First-principles data

ordered ZnSi0.5Ge0.5P0.5As1.5 (P1) / DFT (PBEsol) (remark: without LO-TO splitting) / highest zone-center phonon 441 cm-1
ordered MgSe0.25Te0.75 (I-42m), (001) plane strained biaxially by -1.6% / DFT (PBEsol) (remark: without LO-TO splitting) / highest zone-center phonon 299 cm-1